First-principles data

Within PBEsol, Al4 Co1 Ir2 Ni1 (space group Cmmm, no. 65) is found to have a Debye temperature (elastic) of 467.3 K.
Al1 La2 Lu1 O6 (space group P21/c, no. 14) was studied in r2SCAN, where its ρ equals 7.485 g/cm³, its mean nearest-neighbour (NN) spacing equals 2.052 angstrom, its lattice parameter along the a axis equals 5.627 angstrom, its b-axis length equals 5.675 angstrom, its unit cell dimension c equals 9.739 angstrom and its angle β between the conventional lattice vectors a and c equals 124.8 °.